compound & method & calculated largest energy gap near the Fermi level [eV] & calculated E$_{LUMO}$ − E$_{HOMO}$ [eV] & measured \\
\hline
2H-MoSe$_2$ & r2SCAN+rVV10 & 0.984 & 0.984 & band gap = 1.1 eV (n-type) \\